Calculated properties

Crystal & Symmetry & Method & Result \\
\hline
Cu$_{2}$Cr$_{2}$O$_{7}$ & Fdd2, #43 & r2SCAN+U & modulus of the chromium nuclear quadrupole coupling e²Qq/h 17.4 MHz; frequency of the uppermost Cr NQR line 9.52 MHz \\
MnFe$_{5}$Ge$_{3}$ & P-31m, #162 & r²SCAN & formation energy from the elements 0.01 eV/atom \\
C$_{3}$H$_{7}$MnNO$_{7}$ & P2$_{1}$2$_{1}$2$_{1}$, #19 & r2SCAN+U+rVV10 & DOS effective mass m$_{d}$* of the conduction band 6.1 m_0; effective DOS N$_{c}$ (T = 300 K) 3.7e+20 cm⁻³; ΔE to next CB (same spin) 0.00 eV; m*$_{DOS}$,h 18 m_0; effective density of states in the valence band at 300 K 1.9e+21 cm⁻³; VB1–VB2 splitting in the spin channel of the VBM 0.00 eV \\
KLaTi$_{2}$O$_{6}$ & C2/c, #15 & r²SCAN & V/N 16.6 Å³/atom \\
La$_{5}$Ir$_{3}$In$_{2}$ & I2$_{1}$3, #199 & r²SCAN & mean La Bader volume 24.1 Å³; mean Ir Bader volume 31.0 Å³; mean In Bader volume 26.2 Å³ \\
Y6InSi2Se3 & C2/m & r2SCAN+rVV10 & ρλ product along the least favorable axis 74.8 ×10⁻¹⁶ Ω m² \\
Cs$_{2}$CdGeCl$_{6}$ & Fm-3m, #225 & r2SCAN+rVV10 & frequency of the uppermost Cl NQR line 12.5 MHz \\
FeRh9Zn2 & P4/mmm & r²SCAN & number of 3d electrons per iron atom in filled states 6.4; mean energy of the filled iron 3d states measured from the Fermi level -3.60 eV; number of 4d electrons per rhodium atom in filled states 8.3; mean energy of the filled rhodium 4d states measured from the Fermi level -2.66 eV; number of 3d electrons per zinc atom in filled states 10; mean energy of the filled zinc 3d states measured from the Fermi level -7.10 eV \\
Ta$_{3}$TeI$_{7}$ & P6$_{3}$mc, #186 & r2SCAN+rVV10 & energy above hull (E$_{hull}$) 0.0 meV/atom; cohesive energy of the solid 3.98 eV/atom; density 7.34 g/cm³; formation enthalpy with spin-orbit coupling -0.538 eV/atom \\
AgVO$_{3}$ & P2$_{1}$/m, #11 & r²SCAN & formation energy from the elements -1.85 eV/atom \\
ScTiRh2 & P4/mmm & r²SCAN & scandium 3d density of states at the Fermi energy per eV per scandium atom 0.39; titanium 3d density of states at the Fermi energy per eV per titanium atom 1.53; rhodium 4d density of states at the Fermi energy per eV per rhodium atom 0.68 \\
NiCu$_{3}$ & R-3m, #166 & r²SCAN & saturation magnetisation μ_0M_s 0.094 T; electron spin polarisation at ε$_{F}$ -20 % \\
SrRh$_{3}$Ge$_{2}$ & Imma, #74 & r²SCAN & plasma frequency 4.00 eV; RMS Fermi velocity 5.44 ×10⁵ m/s; electrical resistivity times electron MFP 18.4 ×10⁻¹⁶ Ω m²; lowest plasma frequency ω$_{p}$ 2.09 eV; Drude plasma energy (maximum over directions) 6.16 eV; resistivity–mean free path product along the best axis 8.38 ×10⁻¹⁶ Ω m² \\
Ca$_{3}$Pt$_{4}$Al$_{7}$ & C2/m, #12 & r²SCAN & density of states at the Fermi level with spin-orbit coupling 0.35 per eV per atom; SOC-corrected cohesive energy 4.63 eV/atom \\
V12Rh3Ga & Pmmm & r²SCAN & formation energy from the elements -0.34 eV/atom \\
Mg$_{3}$(PO$_{4}$)$_{2}$-III & - & r²SCAN & P–O nearest-neighbor distance 1.52 Å; Mg–O nearest-neighbor distance 1.95 Å \\
Sc$_{4}$SbPTe$_{2}$ & P2/m, #10 & r²SCAN & CIELAB lightness 65; a* 3; CIELAB yellow-blue coordinate b* 0.00; colour coordinate C* (CIELAB) 3 \\
RbLiSeO3·2H2O & P1 & r²SCAN & DOS effective mass m$_{d}$* of the conduction band 1.6 m_0; effective DOS N$_{c}$ (T = 300 K) 5e+19 cm⁻³; energy separation between the two lowest conduction bands 0.49 eV; hole effective mass m$_{p}$* 4.7 m_0; m*$_{DOS}$,h 7.5 m_0; effective density of states in the valence band at 300 K 5.2e+20 cm⁻³ \\
SrTi(PO$_{4}$)$_{2}$ & C2/c, #15 & r²SCAN & theoretical direct band gap 3.24 eV \\
Sc$_{2}$NiAs$_{2}$ & P6$_{3}$mc, #186 & r²SCAN & scandium 3d density of states at the Fermi energy per eV per scandium atom 0.16; nickel 3d density of states at the Fermi energy per eV per nickel atom 0.13; arsenic 4s density of states at the Fermi energy per eV per arsenic atom 0.001; arsenic 4p density of states at the Fermi energy per eV per arsenic atom 0.032 \\
Ba3CoSn2O9 & P-3m1 & r2SCAN+U & V$_{zz}$(Co) 0.22 ×10²¹ V/m²; quadrupole asymmetry parameter for cobalt 0.66; modulus of the cobalt nuclear quadrupole coupling e²Qq/h 2.28 MHz; frequency of the uppermost Co NQR line 0.466 MHz; V$_{zz}$(Sn) -0.50 ×10²¹ V/m²; quadrupole asymmetry parameter for tin 0.78 \\
LuO(NO3) & Aem2 & r2SCAN+rVV10 & theoretical hydrostatic deformation potential of the lowest direct gap (dE/d ln V) 0.78 eV; incompressibility K 34.5 GPa \\
AgAu$_{6}$Al$_{2}$ & C2/m, #12 & r²SCAN & mean Ag Bader volume 17.6 Å³; mean Au Bader volume 23.3 Å³; mean Al Bader volume 6.3 Å³ \\
La$_{7}$GaBi$_{2}$N$_{2}$ & I4/mmm, #139 & r2SCAN+rVV10 & La–N nearest-neighbor distance 2.44 Å; La–Bi nearest-neighbor distance 3.41 Å; La–Ga nearest-neighbor distance 3.44 Å \\
Sc$_{5}$Ga$_{2}$Al & I4/mcm, #140 & r²SCAN & Ga–Ga nearest-neighbor distance 2.60 Å; Sc–Ga nearest-neighbor distance 2.84 Å; Sc–Al nearest-neighbor distance 3.02 Å \\
Ba$_{2}$AuIn$_{2}$ & Amm2, #38 & r²SCAN & number of 5p electrons per barium atom in filled states 6.0; mean energy of the filled barium 5p states measured from the Fermi level -13.92 eV; number of 5d electrons per gold atom in filled states 9.8; mean energy of the filled gold 5d states measured from the Fermi level -4.41 eV; number of 5s electrons per indium atom in filled states 1.6; mean energy of the filled indium 5s states measured from the Fermi level -5.10 eV \\
Nb$_{13}$Au$_{3}$ & Pmmm, #47 & r²SCAN & Bader partial charge averaged over Nb sites 0.42 e; Bader partial charge averaged over Au sites -1.81 e \\
ZnGaAl2 & P4/mmm & r²SCAN & spectral reflectance R(λ) at 450 nm 90 %; spectral reflectance R(λ) at 550 nm 90 %; spectral reflectance R(λ) at 633 nm 89 %; spectral reflectance R(λ) at 650 nm 88 % \\
Co$_{13}$Ni$_{2}$ & P-1, #2 & r²SCAN & net magnetization 1.77 μ_B/atom \\
Pd$_{3}$Ag$_{2}$Al & Cmmm, #65 & r²SCAN & Pd–Al nearest-neighbor distance 2.60 Å; Pd–Ag nearest-neighbor distance 2.67 Å \\
BaTi$_{3}$(BO$_{3}$)$_{4}$ & C2, #5 & r2SCAN+U & conduction-band effective mass along b 43 m_0; electron effective mass at 3° from the a axis 44 m_0 \\
ScNiZn$_{4}$ & Pmma, #51 & r²SCAN & V/N 15.0 Å³/atom \\